DFT results

With transition-state theory on r2SCAN+rVV10, we obtain for the reaction BuSH → C4H9S* + H* (by C-H scission; BuSH = butanethiol) on bare (0001) face of ruthenium (A = 1.01 nm², P = 10 Pa) (remark: this method missed its lab check on sticking probabilities; with estimated vibrations) a log10 of the prefactor of the reaction from the adsorbed state in s⁻¹ (250 °C) of 12.3 and a log10 of the rate constant of the reaction from the adsorbed state in s⁻¹ (250 °C) of 8.3.
With transition-state theory on r2SCAN+rVV10, we obtain for the reaction O-H* + Hf(MeCp)2Me(OMe) → O-Hf(MeCp)2(OMe)* + CH4 (Hf(MeCp)2Me(OMe) = methoxo(methyl)bis(methylcyclopentadienyl)hafnium) on methylated amorphous SiO2 (a model of SiOCH), with 2.8 Si-CH3 and 1.4 OH per nm² (1.45 nm² cell, gas at 10 Pa) (remark: this method missed its lab check on sticking probabilities; one patch of a glass that a learned potential made; the slab may have a lower form; with estimated vibrations) a log10 of the prefactor of the reaction from the adsorbed state in s⁻¹ (250 °C) of 13.6 and a log10 of the rate constant of the reaction from the adsorbed state in s⁻¹ (250 °C) of 6.4.
Calculations on the reaction MoCl5 → MoCl4* + Cl* at a full inhibitor layer of thiophene (bound by thiophene → C4H4S*; 2.7 per nm²) on bare (110) face of tungsten (A = 1.48 nm², P = 10 Pa) with transition-state theory on r2SCAN+rVV10 (remark: not checked against measurements; from a constrained structure, not a true saddle; the adsorbed precursor is ionized, so this holds only at about one per cell; with estimated vibrations) yield a log10 of the prefactor of the reaction from the adsorbed state in s⁻¹ (400 °C) of 11.4 and a log10 of the rate constant of the reaction from the adsorbed state in s⁻¹ (400 °C) of 6.0.